Computed values

crystal	system	functional	remark	mean static electronic polarizability [Å³]
gaseous Ir(EtCp)(C2H4)2	name: (ethylcyclopentadienyl)bis(ethylene)iridium	ωB97M-V without VV10//ωB97X-D3(BJ)	not checked against measurements	23.6
gaseous CrCl3	name: chromium trichloride	ωB97M-V without VV10//ωB97X-D3(BJ)	not checked against measurements	11.6
gaseous HfCl2(NH2)	name: amidodichlorohafnium	ωB97M-V without VV10//ωB97X-D3(BJ)	not checked against measurements	12.4
gaseous FeF3	name: iron trifluoride	ωB97M-V without VV10//ωB97X-D3(BJ)	not checked against measurements	4.31
gaseous Mg(tBu)Cl	name: (tert-butyl)chloromagnesium	ωB97M-V without VV10//ωB97X-D3(BJ)	not checked against measurements	13.9
gaseous ClNO	name: nitrosyl chloride	ωB97M-V without VV10//ωB97X-D3(BJ)	not checked against measurements	4.97
gaseous RuOBr3	name: tribromooxoruthenium	ωB97M-V without VV10//ωB97X-D3(BJ)	not checked against measurements	16.8
gaseous ZnI	name: zinc monoiodide	ωB97M-V without VV10//ωB97X-D3(BJ)	not checked against measurements	10.6
gaseous Ge(OH)(hfac)	name: (hexafluoroacetylacetonato)(hydroxo)germanium	ωB97M-V without VV10//ωB97X-D3(BJ)	not checked against measurements	16.0
gaseous AlCl(OEt)	name: chloro(ethoxo)aluminium	ωB97M-V without VV10//ωB97X-D3(BJ)	not checked against measurements	11.2
gaseous GaCl(OEt)	name: chloro(ethoxo)gallium	ωB97M-V without VV10//ωB97X-D3(BJ)	not checked against measurements	11.6
gaseous WF2Cl3	name: trichlorodifluorotungsten	ωB97M-V without VV10//ωB97X-D3(BJ)	not checked against measurements	13.2
gaseous TiCl3(NSi2H6)	name: trichloro(disilylamido)titanium	ωB97M-V without VV10//ωB97X-D3(BJ)	not checked against measurements	20.5
gaseous BCl(OiPr)	name: chloro(isopropoxo)boron	ωB97M-V without VV10//ωB97X-D3(BJ)	not checked against measurements	11.2
gaseous SnCl(NH2)	name: amidochlorotin	ωB97M-V without VV10//ωB97X-D3(BJ)	not checked against measurements	9.87
gaseous IrClBr2	name: dibromochloroiridium	ωB97M-V without VV10//ωB97X-D3(BJ)	not checked against measurements	15.4